First-principles data

yttrium-doped wurtzite AlN (8.33% of cation sites) ((0001) film, in-plane biaxial strain +2%, a single quasi-random Al44Y4N48 configuration) was studied in r2SCAN+rVV10 (remark: not checked against measurements), where its ε_⊥(0) relative to c at fixed strain equals 8.83 and its ε_33^S (static) equals 10.77. lithium- and hafnium-codoped wurtzite GaN, with 2.08% and 4.17% of cation sites occupied, respectively (0 GPa, Ga45Hf2LiN48 quasirandom supercell, single configuration) was studied in LDA (remark: not checked against measurements), where its ε_⊥(0) relative to c at fixed strain equals 10.00 and its ε_33^S (static) equals 11.24. O-substituted wurtzite Ga0.75Sc0.25N (anion-site fraction 6.25%) with compensating cation vacancies (cation-site fraction 2.08%) (0 GPa, Ga35Sc12N45O3 quasirandom supercell, single configuration) was studied in LDA (remark: not checked against measurements), where its ε_⊥(0) relative to c at fixed strain equals 10.42 and its ε_33^S (static) equals 13.14. Within r2SCAN+rVV10, yttrium-doped wurtzite AlN (16.7% of cation sites) ((0001) film, in-plane biaxial strain 0%, a single quasi-random Al40Y8N48 configuration) (remark: not checked against measurements) is found to have an ε_⊥(0) relative to c at fixed strain of 9.15 and an ε_33^S (static) of 11.35. Within r2SCAN+rVV10, ytterbium-doped wurtzite AlN (8.33% of cation sites) (0 GPa, Al44Yb4N48 quasirandom supercell, single configuration) is found to have an ε_⊥(0) relative to c at fixed strain of 8.23 and an ε_33^S (static) of 10.01. wurtzite AlN with La on 16.7% of the cation sites ((0001) film at -2% biaxial strain, one quasi-random Al40La8N48 cell) was studied in r2SCAN (remark: not checked against measurements), where its ε_⊥(0) relative to c at fixed strain equals 10.96 and its ε_33^S (static) equals 13.07. magnesium- and silicon-codoped wurtzite GaN, with 4.17% and 4.17% of cation sites occupied, respectively (0 GPa, Ga44Mg2Si2N48 quasirandom supercell, single configuration) was studied in r2SCAN (remark: not checked against measurements), where its ε_⊥(0) relative to c at fixed strain equals 9.57 and its ε_33^S (static) equals 10.57. Within PBEsol, calcium- and zirconium-codoped wurtzite AlN, with 8.33% and 8.33% of cation sites occupied, respectively ((0001) film, in-plane biaxial strain +1%, a single quasi-random Al40Ca4Zr4N48 configuration) (remark: not checked against measurements) is found to have an ε_⊥(0) relative to c at fixed strain of 9.73 and an ε_33^S (static) of 12.50.